Within HSE06 on r2SCAN geometries, MgZnO2, Pmc2₁ phase, with 6.25% of Mg replaced by Ta (1.3 × 10^21 cm^-3) (ordered alloy, periodic array of neutral dopants, at the undoped r2SCAN lattice, site symmetry 1, no spin-orbit coupling) (remark: not checked against measurements; another form is close in energy, and other methods may prefer it) is found to have a calculated mean energy of the Ta d level in the gap (above the valence band edge) of 2.70 eV, a calculated bottom of the Ta d level in the gap (above the valence band edge) of 2.67 eV, a calculated top of the Ta d level in the gap (above the valence band edge) of 2.74 eV, a filling of the Ta d level in the gap of 100 % and a share on Ta of the Ta d level in the gap of 33 %.